Simulation summary

activated complex in the gas-phase protolytic reaction between PtF5I and HI that yields PtF4I2 and HF, triplet channel, reaction step 2 of 2; ωB97X-D3(BJ); F-H Mayer bond order (extra bond between the reactants) 0.14; net Hirshfeld charge on the first reactant moiety -0.65 e; N_α − N_β on the first reactant fragment 0.43
the aqueous reaction HF + SiF3(Si(GeH3)2(SiH3)) → SiF4 + SiH(GeH3)2(SiH3), undissociated molecules at 1 mol/L in pure water, no explicit solvent; ωB97M-V/SMD//B3LYP-D4 (remark: checked against only a few measurements; the continuum hydrates HF too weakly); reaction Gibbs energy Δ_rG at 25 °C -115.7 kJ/mol; reaction energy (electronic, no ZPE or thermal corrections) -102.6 kJ/mol
amorphous In-Ga-Zn oxide (In:Ga:Zn = 2:1:1), In atom (with a share of the trapped electrons; neighbours O at 2.15, 2.22, 2.30, 2.41 and 2.50 Å; nearest metal Ga at 2.80 Å; 1.76 Å from the defect) at an O vacancy holding one H (charge -1; as H on metal; the missing O was bonded to 1 In, 1 Ga and 1 Zn; nearest metals Ga at 1.5 Å, In at 1.8 Å, Zn at 2.1 Å, In at 3.6 Å and In at 3.6 Å); r2SCAN (remark: not checked against measurements; a learned potential made the glass; it may ionize in a larger cell; metals trap two of the electrons, and in HSE06 such forms are almost never as stable as charge +1; without the cell's charged background, about 0.2 eV higher per unit of positive charge; with the core hole its sign may differ); ΔE_B(In 1s, initial state) with respect to the pristine-film In average -0.14 eV; In 1s BE shift (initial state only, same atom, defective minus pristine) 0.37 eV
elemental silicon (Fd-3m), calcium interstitial at the Lomer edge dislocation, Burgers vector 1/2⟨110⟩, line along ⟨110⟩, glide plane (001), core structure: 5/7 ring, one defect per 15.4 Å of line; HSE06 on r2SCAN geometries (remark: the same calculation in r2SCAN missed its lab check; the crystal between the cell's cores is strongly sheared); E_b to the dislocation (E_b > 0 attractive), E_F − E_VBM = 0.23 eV 2.45 eV; E_b to the dislocation (E_b > 0 attractive), E_F − E_VBM = 0.93 eV 2.70 eV
Ga at one Ti site 0.2 Å deep in the TiN(100) slab; rev-vdW-DF2 (remark: this method missed its lab check on pure metals); substitutional incorporation energy (Ga source: gaseous GaH3 minus 3/2 H2, Ti sink: crystalline Ti) 2.36 eV; impurity segregation energy, E(this site) − E(same site type 4.2 Å deep) -0.63 eV
Gd/F co-substituted tetragonal Hf0.5Zr0.5O2 of space group P42/nmc, with Gd on 12.5% of cation sites and F on 6.25% of anion sites, unstressed, disorder represented by a single Hf14Zr14Gd4O60F4 quasirandom cell; PBEsol (remark: the same calculation in r2SCAN+rVV10 missed its lab check); ΔE relative to the polar Pca2_1 phase 27.1 meV per formula unit
4H-carborundum (P63mc), defect pair of Si-site P and C-site B, 4H polytype, charge +1, spin 1/2, on the quasi-cubic site of C and the quasi-cubic site of Si, about C1 symmetry, nucleus: C with 4 Si at 1.87 to 1.89 Å, 3.14 Å from the atom with the most spin; r2SCAN on HSE06 geometries; net unpaired spin inside the atomic Voronoi polyhedron 0.026 electrons
scandium mononitride (Fm-3m), under [111] uniaxial tensile stress; r2SCAN; lowest normal-mode frequency of a small supercell at tensile strain ε = 7.5% (centre-of-mass translations omitted, negative for an unstable mode) 2.03 THz
B at the coincidence interface of Cu(111) with Al-terminated α-Al2O3(0001), substituting for Cu 1.0 Å from the interface plane, towards the Al2O3, one solute atom per 0.72 nm², matched at 13:4 surface cells, rotated by 13.9°, Al2O3 strained by -4.2% and -4.2%; r2SCAN (remark: not checked against measurements; an idealized interface, with no sites tried inside the Al2O3; the cell's two interfaces act on each other across the thin layer; a lower, rearranged form isn't counted); solute trapping energy relative to an interstitial site in bulk Cu, negative if trapped -2.47 eV
a shorted capacitor of wurtzite Al0.75Y0.25N (0001) between N-ended HfN(111) electrodes, 8 cation planes thick, ordered alloy with zigzag chains of the rarer cation, rock-salt HfN strained to fit the film, abrupt single-domain model; LDA on r2SCAN+rVV10 geometries (remark: the same calculation in HSE06 missed its lab check; an electrode reconstructed); Schottky barrier for electrons Φ_Bn (P away from the contact) 2.23 eV; electron injection barrier at the electrode to which the polarization points 1.51 eV; p-type Schottky barrier with polarisation pointing away from the interface 0.60 eV; E_F − E_V at the interface that the polarisation points towards 1.32 eV
a-Ga-Zn-O (cation ratio Ga:Zn = 1:2), Zn atom (bonded to 4 O; 3.21 Å from the defect) at an O vacancy holding one H (charge -1; as H on metal; the missing O was bonded to 1 Ga and 3 Zn; nearest metals Zn at 1.8 Å, Zn at 1.9 Å, Zn at 1.9 Å, Ga at 2.3 Å and Zn at 3.2 Å); r2SCAN (remark: not checked against measurements; a learned potential made the glass; metals trap two of the electrons, and in HSE06 such forms are almost never as stable as charge +1; without the cell's charged background, about 0.2 eV higher per unit of positive charge; with the core hole its sign may differ); ΔE_B(Zn 1s, initial state) with respect to the pristine-film Zn average 0.35 eV; Zn 1s BE shift (initial state only, same atom, defective minus pristine) 0.01 eV
amorphous tin zinc oxide (Sn:Zn = 2:1 in atomic ratio) with interstitial hydrogen, charge state q = -1, hydroxyl with r(O–Sn) = 2.09, 2.14 Å and r(H···O) = 1.77 Å to the next O; r2SCAN (remark: a learned potential made the glass; this method's wavenumbers just missed their lab check); harmonic wavenumber of the O–H stretching mode 3142 cm^-1; O–H bond length 0.995 Å; Bader charge of H 0.63 e
ScF3(100) surface at a six-coordinate site, reaction Sc* + NH3(g) → Sc(NH3)* at a top Sc atom (originally bonded to 6 F), 1.62 nm² surface cell; rev-vdW-DF2//r2SCAN+rVV10 (remark: not checked against measurements; a state may be metastable); energy of reaction for ligand uptake -1.20 eV
β-gallia (C2/m), defect pair of interstitial H and Ga-site Zr, q = 0, 6-fold coordinated Ga site, host Ga–O bond lengths 1.94–2.07 Å; r2SCAN (remark: such values missed their lab check, which had only other elements); initial-state chemical shift of the Ga 2p binding energy with respect to the defect-free host, averaged over 2 atoms located 2.3 Å from the center of the defect -0.09 eV; initial-state Ga 2p core-level shift ΔE_B with respect to the perfect crystal for the atom at 3.0 Å from the defect centre 0.09 eV; initial-state chemical shift of the Ga 2p binding energy with respect to the defect-free host, averaged over 2 atoms located 3.5 Å from the center of the defect -0.14 eV; initial-state Ga 2p core-level shift ΔE_B with respect to the perfect crystal for the atom at 3.8 Å from the defect centre 0.13 eV; initial-state Ga 2p core-level shift ΔE_B with respect to the perfect crystal for the atom at 3.9 Å from the defect centre 0.00 eV; initial-state Ga 2p core-level shift ΔE_B with respect to the perfect crystal for the atom at 4.2 Å from the defect centre -0.16 eV
diamond (carbon), defect pair of a C interstitial and a substitutional Be impurity, charge -1, spin 1/2, about C1 symmetry, nucleus: C with 2 C at 1.25 to 1.34 Å and 1 Be at 1.59 Å, part of the defect and with the most spin; PBEsol on HSE06 geometries (remark: this charge is never the stable one); isotropic HFCC for ¹³C 96.0 MHz; b(¹³C) (where A∥ = a + 2b) 64.2 MHz; net unpaired spin inside the atomic Voronoi polyhedron 0.552 electrons
rhombohedral barium titanium oxide (R3m), interstitial Pd; r2SCAN (remark: the spin is unsure; a lower state may be missing); local magnetic moment on the Pd atom in charge state +3, within its PAW sphere 0.25 μ_B; local magnetic moment on the Pd atom in charge state +1, within its PAW sphere 0.61 μ_B
amorphous 3:1:1 indium-gallium-zinc oxide, O atom (bonded to 2 In, 1 Ga and 1 Zn at 1.99 to 2.34 Å), pristine structure from quench run 5; HSE06 on r2SCAN geometries (remark: such values missed their lab check; a learned potential made the glass); ¹⁷O NMR quadrupolar coupling parameter C_Q -2.15 MHz
amorphous 2:1:3 indium-gallium-zinc oxide, O atom (bonded to 1 In and 3 Zn; 3.12 Å from the defect) at an O vacancy (charge +2; the missing O was bonded to 3 In and 1 Zn; nearest metals In at 2.3 Å, In at 2.3 Å, In at 2.4 Å, Zn at 2.8 Å and Zn at 3.3 Å); LAK on r2SCAN geometries (remark: such values missed their lab check; a learned potential made the glass); ¹⁷O NMR quadrupolar coupling parameter C_Q -1.80 MHz
Co (Fm-3m), free-standing 3 nm thick (111) film, 15 atomic layers; PBEsol; largest atomic moment, m_max 1.70 μ_B; minimum local magnetic moment (negative if antiparallel to the largest) 1.60 μ_B; sum of local magnetic moments per 15-atom cell 24.26 μ_B
perfect body-centred cubic Mo, pulled normal to (431) at 0 K with the lateral lattice held and no shear, in its smallest cell, which allows no slip; r2SCAN; mean transverse (lateral) stress at maximum normal stress, positive in tension 27.6 GPa
adsorbed CH3CH(CH3)NH2 on Al-terminated NiAl(100); rev-vdW-DF2; adsorption-induced change in zero-point energy 0.06 eV; net QTAIM charge on the adsorbate -0.15 e; adsorption-induced work function change at a coverage of one adsorbate per 1.0 nm² -0.90 eV; highest harmonic vibrational frequency of the adsorbate 3299 cm^-1
gaseous MoCp(CO)2(NO), name: dicarbonyl(cyclopentadienyl)(nitrosyl)molybdenum; binary-encounter-Bethe (BEB) theory on Hartree-Fock orbitals with an ωB97M-V threshold (remark: not checked against measurements; its ionization threshold is unsure); ionization rate constant K_iz for Maxwellian electrons at T_e = 2 eV 1e-15 m³/s; ionization rate constant K_iz for Maxwellian electrons at T_e = 3 eV 6e-15 m³/s
homogeneous gas-phase protolytic reaction between SiF4 and CH3CH(CH3)OH producing SiF3OCH(CH3)2 and HF; ωB97M-V//ωB97X-D3(BJ); Eckart κ(T) for the highest transition state at T = 100 °C 1.5; Eckart κ(T) for the highest transition state at T = 200 °C 1.3; Eckart κ(T) for the highest transition state at T = 300 °C 1.2; Eckart κ(T) for the highest transition state at T = 400 °C 1.1
amorphous porous organosilicate (SiCOH) with a 2:3 molar ratio of methyl groups to silicon (Si27C18O45H54 structural model), reaction Si-O + CH3OH → Si-OCH3 + H-O of one molecule with one Si-O bond, cleavage of one 1.63 Å bond chosen for a low-lying product, between an attacked Si bonded to 3 O and 1 C and a leaving O bridging 2 Si at an angle of 138°; PBE0-D3(BJ) on r2SCAN+rVV10 geometries (remark: not checked against measurements; the glass is a bond-switching model); pre-reactive complex energy relative to the separated reactants (free molecule and empty glass) -0.40 eV